formula	space group	theory	result
calcite CCaO3	No. 167	r²SCAN+rVV10	calculated least direct gap 5.90 eV
GeLi2O3	No. 36	r²SCAN+rVV10	elastic constant C33 143 GPa; elastic constant C44 56.0 GPa; elastic constant C66 37.8 GPa